r²SCAN run on Sc4InAl3 (space group Pmma) finished: field gradient Vzz (In) = -10.5 ×10²¹ V/m², field gradient's asymmetry (In) = 0.50, quadrupole coupling size (In) = 195 MHz, highest NQR line (In) = 31.9 MHz
r²SCAN+rVV10 run on FrK2Cu3As2 (space group R-3m) finished: mean Bader basin volume (Fr) = 39.4 Å³, mean Bader basin volume (K) = 20.6 Å³, mean Bader basin volume (Cu) = 20.0 Å³, mean Bader basin volume (As) = 32.8 Å³
r²SCAN run on SrAlGe3 (space group I4mm) finished: formation energy = -0.3 eV/atom
r²SCAN run on trigonal NiScS₂ (space group P3m1) finished: wavelength (dip in reflectance) = 400 nm, reflectance (dip in reflectance) = 29 %